[transition-state theory on optB88-vdW//r2SCAN+rVV10] bare TiN(100), reaction Co(CO)3(NO) → O* + C3CoNO3* at a full inhibitor layer of aniline (bound by aniline → C6H6N* + ½ H2; 4.5 per nm²), 1.78 nm² cell, gas at 10 Pa (remark: not checked against measurements; with estimated vibrations): log10 of the net rate per site in s⁻¹, ignoring competing reactions (150 °C) = -23.5, log10 of the net rate per site in s⁻¹, ignoring competing reactions (250 °C) = -19.5, log10 of the net rate per site in s⁻¹, ignoring competing reactions (350 °C) = -16.7
[transition-state theory on ωB97M-V//r2SCAN+rVV10] amorphous SiO2 surface with an OH density of 4.1 nm⁻², reaction C2F3O2* + H2 → CF3COOH + H* at a full inhibitor layer of CF3COOH (bound by CF3COOH + OH* → C2O2F3* + H2O; 3.4 per nm²), 1.45 nm² supercell, gas pressure 10 Pa (remark: r2SCAN+rVV10 missed its lab check on layers' densities and losses; one patch of a glass that a learned potential made; the loss may only thin the layer; the slab has a lower form): log10 of the net rate per site in s⁻¹, ignoring competing reactions (150 °C) = -22.6, log10 of the net rate per site in s⁻¹, ignoring competing reactions (250 °C) = -17.9, log10 of the net rate per site in s⁻¹, ignoring competing reactions (350 °C) = -14.7, log10 of the net rate per site in s⁻¹, ignoring competing reactions (450 °C) = -12.4
[transition-state theory on rev-vdW-DF2//r2SCAN+rVV10] amorphous HfO2 surface with an OH density of 6.7 nm⁻², reaction Hf(NEtMe)4 → HfC12H32N4(H)* (in which the surface's O-H bond parts, with what it took from the surface in brackets; Hf(NEtMe)4 = tetrakis(ethylmethylamido)hafnium) at a full inhibitor layer of ethanol (bound by EtOH + OH* → C2H5O* + H2O; 5.9 per nm²), less one molecule per cell,, 1.19 nm² supercell, gas pressure 10 Pa (remark: not checked against measurements; an unconfirmed saddle; crowded by its periodic images; one patch of a glass that a learned potential made; with estimated vibrations): Arrhenius activation energy of the reaction from the adsorbed state (250 °C) = 0.70 eV, log10 of the rate constant of the reaction from the adsorbed state in s⁻¹ (250 °C) = 5.2, log10 of the forward rate per site in s⁻¹, ignoring the reverse reaction (250 °C) = -4.1
[r2SCAN+rVV10] bare W(110), reaction TaCl5 → TaCl4* + Cl* at a full inhibitor layer of butanethiol (bound by BuSH → C4H9S* + ½ H2; 6.1 per nm²), 1.48 nm² cell (remark: not checked against measurements; the inhibitors move aside, over an unknown barrier): reaction energy (from the separated reactants to the adsorbed products) = 1.57 eV
[RPBE//r2SCAN+rVV10] clean (111) surface of copper, reaction Cu(dmap)2 → Cu(dmap)* + dmap* (Cu(dmap)2 = bis(1-dimethylamino-2-propoxo)copper), surface cell area 1.48 nm² (remark: r2SCAN+rVV10 missed its lab check on barriers; a higher saddle may lie on the way; a lower, reacted state exists): activation barrier (from the adsorbed state) = 0.64 eV
[transition-state theory on r2SCAN+rVV10] clean (0001) surface of ruthenium, reaction C8H20NSi* → CH2* + C7H18NSi* at a full inhibitor layer of butyl(dimethylamino)dimethylsilane (bound by SiMe2(nBu)(NMe2) → SiC8H20N* + ½ H2; 1.9 per nm²), surface cell area 1.57 nm² (remark: this method missed its lab check on layers' densities and losses; the products may lie far above their lowest places; with estimated vibrations): log10 of the reverse rate constant in s⁻¹ (250 °C) = 6.2